Simulation summary

BiSbSeTe2 (R3m), sheet, 1 layer by PBE+D3(BJ) => cleavage energy 0.47 J/m²
Ba3In2O6 (101) (I4/mmm), slab thickness = 8.2 Å by vdW-DF2 (remark: doubtful: it includes the strain energy of another functional's geometry) => surface energy 0.67 J/m²